rev-vdW-DF2//r2SCAN+rVV10 predicts that the removal of one surface atom as ZrF4(g) on initially bare ZrN(100), after replacing 9.5 N per nm² by 3 F each (0.84 nm² cell) (remark: not checked against measurements; a rebuilt layer, which a real surface needn't reach; an upper bound; its electronic state is in doubt) has a removal energy (at the easiest site found, with any ligands taken from the surface) of 2.13 eV. HSE06-D3(BJ)//r2SCAN+rVV10 with a ωB97M-V cluster correction predicts that the etch step (*O)SiF3 + HF(g) + HF(g) → *OH + HF(g) + SiF4(g) (HF breaking the last Si-O back bond, with a second HF as the proton's relay; once the site has reacted with 2 HF) on α-quartz SiO2(10-10) with 7.6 vicinal silanols per nm² (1.31 nm² cell) (remark: r2SCAN+rVV10 missed its lab check on barriers; a higher saddle may lie on the way; the saddle covers only a later part of the step) has an activation barrier (from the adsorbed state) of 1.61 eV and a transition-state energy (relative to the separated reactants) of 0.52 eV. r2SCAN-D4/SMD//B3LYP-D4 with no outer waters and a literature proton hydration energy gives the aqueous equilibrium [VO2(C4H6O6)(H2O)3]⁺ ⇌ [VO(C4H4O6)(OH)(H2O)2] + H2O + H⁺ (ligand, in any protonation state: L-tartrate) (remark: the same calculation in ωB97M-V/SMD missed its lab check; the method's mean absolute error on like measurements is 4.0 log units) a pKa at 25 °C of -13.9. r²SCAN gives a zinc–vacancy defect pair (ZnCu–VO) in cuprite cuprous oxide (most favourable atomic arrangement for each defect charge) (remark: not checked against measurements) a relaxation volume (charge 0) of -15.5 Å³. rev-vdW-DF2 predicts that Ti(CH3CH(CH3)O)3(CH3C(CH3)O) adsorbed on Si/Ti-terminated Ti5Si3(0001) (remark: the program warned about an electronic state) has a net Bader charge on the adsorbate of -1.05 e, a work function change on adsorption (one adsorbate per 1.44 nm²) of -1.05 eV and a highest harmonic wavenumber of the adsorbate of 3060 cm-1. HISS predicts that interstitial oxygen close to the interface between Al2O3 and GaN(0001) (2.2 Å into the GaN from interface 1, the Ga face, (0001), of GaN against Al2O3, bonded to 4 Ga at charge +2, bonded to 3 Ga at charge -2, Fermi level at the VBM of GaN, against O2 molecules) (remark: one site in one model; includes a wider rearrangement of the stack; the defect moves or rebonds away from this site; its depth differs with its charge; not checked against measurements) has a formation energy (charge +1) of -1.10 eV. r2SCAN+rVV10 gives a surface Zn atom (bonded to 3 O, and to C of the adsorbate; 1.0 Å below the adsorbate-free surface's top heavy atom) beside reacted ZnEt2 (split into C2H5Zn (on O) and C2H5 (on Zn)) on hydroxylated wurtzite ZnO(0001) (5.6 bridging OH/nm²) (coverage 0.92 × 10¹⁴ cm⁻²) (remark: the slab has an unscreened polarization field; other products may be lower) a shortest bond length Zn-O of 1.98 Å, a longest bond length Zn-O of 2.14 Å and a bond length Zn-C (to the adsorbate) of 2.00 Å. r2SCAN+rVV10 on rescaled rev-vdW-DF2 geometries gives inward diffusion of Cl at the Al/Ni-terminated NiAl(110) surface (1.4 Cl atoms/nm², from its most stable site on the surface to that 2.15 to 4.3 Å deep) (remark: not checked against measurements; the saddle leads to a state with a displaced host atom) an overall barrier (without zero-point energy) of 7.55 eV. GGA-PBEsol predicts that the band of the Ge-H stretch of GeH bonded to Ge and two Si (one mode per cell) at the reacting site after the step SiHCl3(g) → SiCl3* + H* (at the two atoms of one dimer (bare Ge and bare Ge)) on clean Si(001)-2×1 (2.4 nm² cell) (remark: not checked against measurements; the product may have lower forms) has an infrared intensity (per cell, field normal to the surface) of 12 km/mol. DD-RSH-CAM gives cadmium on the magnesium site (CdMg) in ordered Mg0.5Zn0.5O [Pmc21] (chemically ordered alloy) an emission width at 300 K (electron capture at charge +1) of 0.67 eV. PBEsol on HSE06 geometries gives C on Al's site next to Mg on Al's site in alpha-Al2O3 [R-3c] (charge +2, spin 1, about C1 symmetry, nucleus: O with 2 Al at 1.85 to 1.90 Å and 1 Mg at 1.97 Å, with the most spin) an isotropic ¹⁷O hyperfine coupling a of -13.1 MHz, an axial ¹⁷O hyperfine coupling b (A∥ = a + 2b) of -46.5 MHz, a quadrupole coupling eQVzz/h of ¹⁷O of -9.49 MHz and a net spin on the atom (in its Voronoi cell) of 0.636 electrons. DD-PBE0 on HSE06 geometries predicts that C on Si's site next to a vacancy of Si in 3C-SiC [F-43m] (3C polytype, charge -1, spin 3/2, about Cs symmetry, nucleus: C with 3 Si at 1.83 Å, 3.62 Å from the atom with the most spin) has an isotropic ¹³C hyperfine coupling a of 43.9 MHz, an axial ¹³C hyperfine coupling b (A∥ = a + 2b) of 15.9 MHz and a net spin on the atom (in its Voronoi cell) of 0.549 electrons. r2SCAN+rVV10 predicts that a free-standing (-111) film of 6 cation layers cut from monoclinic (P21/c) Hf0.5Zr0.5O2 (Hf and Zr in alternate planes, 2×1 cell, bare, doped with 2 La for Hf and 1 O vacancy per 88 Å² cell, dopants in the second cation layer) (remark: not checked against measurements) has a solution energy (taking up hexagonal La2O3 and giving off monoclinic HfO2) of 1.022 eV per La and a change on doping in the vacuum-level step (face near the dopants minus far face) of -0.16 eV. LDA predicts that layered hexagonal AlN alloyed with Mg and Zr (8.33% and 8.33% of the cation sublattice, respectively), flat layers imposed (lattice-matched in plane to wurtzite (0001), biaxially strained by 0%, one SQS supercell (Al40Mg4Zr4N48)) (remark: not checked against measurements) has an energy relative to the wurtzite film of 290.7 meV per formula unit. HSE06 at r2SCAN's lattice predicts that a hafnium–nitrogen defect pair (HfIn–NO) in cubic indium oxide (q = 0, point group C1) has a bond length N-Hf (at the defect) of 2.071 Å. r2SCAN ΔSCF predicts that a germanium–magnesium defect pair (GeAl–MgAl) in wurtzite aluminum nitride [P63mc] (charge 0, atom: N with 1 Ge at 1.83 Å, 2 Al at 1.88 to 1.89 Å and 1 Mg at 2.05 Å, 1.8 Å from the defect) (remark: such values missed their lab check) has a core-level N 1s binding-energy shift (relative to the perfect crystal) of 0.18 eV, an initial-state part of the N 1s shift (relative to the perfect crystal) of 0.31 eV and a final-state (screening) part of the N 1s shift (relative to the perfect crystal) of -0.13 eV. DD-PBE0 on HSE06 geometries gives a tantalum–zirconium defect pair (TaHf–ZrHf) in hafnium oxide [Pca21] (charge -1, spin 1, about C1 symmetry, nucleus: Zr with 7 O at 2.06 to 2.32 Å, part of the defect, 3.34 Å from the atom with the most spin) (remark: hardly checked against measurements for such a metal; the isotropic part is numerically unsure by about 3 MHz; the electron may be partly the host's own; the isotropic part lacks core polarization) an isotropic ⁹¹Zr hyperfine coupling a of 6.63 MHz. rev-vdW-DF2 gives an ordered monolayer of the amine C4H11N (R-NH2 → RNH2*, R = butyl) on bare Au(111) (3.92 molecules per nm², 2 per cell) (remark: not checked against measurements; without the herringbone reconstruction; not every molecule is bonded to the surface) a reaction energy per molecule (from the uncoated surface and the gas, negative if favourable) of -0.92 eV and a reaction energy per area (from the uncoated surface and the gas, negative if favourable) of -3.6 eV/nm². HISS gives H_i near SiO2 on polar-face 4H-SiC (model 3) (0.1 Å into the amorphous SiO2 from interface 2, the C face, (000-1), of 4H-SiC against SiO2, bonded to 1 C at charge +1, bonded to 1 Si at charge -1) (remark: one site in one model; its depth differs with its charge; the same calculation in HSE06 missed its lab check) an effective correlation energy U (charge 0) of -1.31 eV. r2SCAN+rVV10 predicts that an O dangling bond (backed by one Si) with added H near the interface of amorphous SiO2 on monolayer MoS2 (1.5 Å into the amorphous SiO2 from interface 1) (remark: one site in one model; a lower structure may be missing; the same calculation in HSE06 missed its lab check) has a binding energy (positive if bound) relative to a free H atom (Fermi level at the VBM of monolayer MoS2) of 5.13 eV, a binding energy (positive if bound) relative to a free H atom (Fermi level at mid-gap of monolayer MoS2) of 4.26 eV and a binding energy (positive if bound) relative to a free H atom (Fermi level at the CBM of monolayer MoS2) of 3.40 eV. DD-PBE0 on HSE06 geometries predicts that N on O's site next to Si on La's site in hexagonal La2O3 [P-3m1] (charge -1, spin 1/2, on the O site with 4 La at a mean 2.39 Å, about C1 symmetry, nucleus: La with 7 O at 2.41 to 2.94 Å, with the most spin) (remark: this charge is never the stable one; the cell is far too small for this state) has a net spin on the atom (in its Voronoi cell) of 0.129 electrons. HSE gives rhodium on the tin site (RhSn) in rutile tin dioxide (charge 0, spin 1/2, about D2h symmetry, nucleus: Sn with 6 O at 2.06 to 2.07 Å, 5.87 Å from the atom with the most spin, mean of 4 alike) a net spin on the atom (in its Voronoi cell) of 0.000 electrons. RPBE//rev-vdW-DF2 gives the reaction Si2H6* → 2 SiH3* on Si-terminated PtSi(011) (axes b < a < c) precovered with 3.8 CH2CHCH2 per nm² (slab cell with a surface area of 1.58 nm²) (remark: not checked against measurements) a reaction energy (each species adsorbed separately) of -0.69 eV. rev-vdW-DF2 predicts that dissociation of adsorbed SiBr3I into SiBr2I* and Br* on Si-terminated Mo5Si3(110) (remark: DFT didn't follow the whole path) has a Si-Br distance in the transition state (breaking bond) of 2.29 Å, a magnitude of the transition state's imaginary frequency (rigid slab) of 29 cm-1, a net Bader charge on the adsorbate in the transition state of -0.29 e and a zero-point correction to the forward barrier of -0.01 eV. RPBE-D3//r2SCAN+rVV10 gives WCl5 adsorbed on fluorinated rutile TiO2(110), with 5.2 terminal F and 5.2 bridging F per nm² (coverage 0.87 per nm², intact) (remark: not checked against measurements; a self-trapped state could be lower; the gap nearly closes, so it's sensitive to the cell and method; depends on the slab's thickness; the surface is metastable, as it has a lower form) an adsorption energy (negative if bound) of -1.23 eV. r2SCAN with half a core hole gives an O atom (neighbours Ga at 1.87 Å (which has 4 O), Ga at 1.92 Å (4 O), Zn at 2.00 Å (4 O); 1.8 Å from the defect) at an O vacancy (charge +2; the missing O was bonded to 1 In, 1 Ga and 2 Zn; nearest metals Zn at 2.2 Å, Ga at 2.3 Å, Zn at 2.4 Å, In at 2.6 Å and Zn at 3.4 Å) in amorphous phase of In-Ga-Zn-O with 2:1:3 cation stoichiometry (spectral broadening 1 eV, measured ZnO peak used as the energy calibration standard) (remark: such values missed their lab check; a learned potential made the glass) an onset of the O K-edge absorption (where the cross-section reaches 0.25 Mb) of 532.36 eV, a centroid of the O K-edge absorption (over 528 to 548 eV) of 538.80 eV and a peak energy of the O K-edge absorption (the only peak) of 535.8 eV. harmonic transition-state theory on RPBE//rev-vdW-DF2 predicts that the reaction RuOF4* → RuOF3* + F* on Ru(0001) precovered with 4.9 C2H5 per nm² (1.02 nm² cell) (remark: the layer has a lower arrangement that the search missed; the layer rearranges into a higher form than its reference, and a lower one may exist; the search may have missed a lower arrangement of the layer; the barrier may be far too high, as the top wasn't joined to the reactant; any barrier to entering the layer is left out; no saddle, as the path falls straight to the products; may be too fast, as any rise to the separated fragments isn't counted) has a log10 of the reaction probability per collision from the gas (300 °C, if the layer doesn't block it) of 0.0. r²SCAN predicts that an O atom (bonded to 3 Ga; 3.04 Å from the defect) at an O vacancy (charge 0; the missing O was bonded to 1 In and 3 Ga; nearest metals Ga at 1.6 Å, Ga at 1.7 Å, Ga at 2.3 Å, In at 2.7 Å and Ga at 3.2 Å) in amorphous oxide of In and Ga in the atomic ratio 1:2 (remark: not checked against measurements; a learned potential made the glass; with the core hole its sign may differ) has an initial-state O 1s binding-energy shift (relative to its element's mean in the defect-free film) of -0.40 eV and an initial-state O 1s binding-energy shift (relative to the same atom without the defect) of -0.21 eV. r2SCAN ΔSCF on HSE06 geometries gives an O atom (bonded to 3 Hf at 1.92 to 2.13 Å; 3.9 Å from the defect's centre; 3.2 Å into the amorphous HfO2 from the other interface) at an O vacancy (charge +2; 5.5 Å into the amorphous HfO2 from the interface) in a stack of amorphous SiO2 capped with amorphous HfO2 (remark: atoms' shifts narrowly missed their lab check; one small model of the interface) a core-level O 1s binding-energy shift (relative to the same atom without the defect) of 0.67 eV. PBE0-D3(BJ)/SMD//B3LYP-D4 gives Ge-Si bond breaking by F⁻(aq) in SiGe modeled as a GeH2(SiH3)-SiH3 cluster (extra explicit H2O: 6, etchant: 1 mol/L, pathway: direct, no adduct) (remark: this method missed its lab check; the change with temperature is unreliable; rough, as its top isn't a saddle; ωB97M-V's barriers for Ge and SiGe are far above those from measured etch rates) a log10 of the Eyring rate per bond in s⁻¹ (80 °C, 1 mol/L of etchant) of -13.3. r2SCAN+rVV10//rev-vdW-DF2 gives the elementary step HI_ad → H_ad + I_ad on the Ir(111) surface in the presence of 2.9 coadsorbed CH2CHCH2 per nm² (slab cell with a surface area of 1.03 nm²) (remark: not checked against measurements; an adsorbed state may be short-lived) a reaction energy (each species adsorbed separately) of -1.95 eV. ωB97M-V//ωB97X-D3(BJ) gives the reactant complex of the gas-phase addition Mo((CH3)3CN)2Cl2 + N2H4 → Mo((CH3)3CNH)((CH3)3CN)(NH2NH)Cl2 (singlet) (remark: not checked against measurements) an enthalpy at 298 K relative to the separated reactants of -78.9 kJ/mol.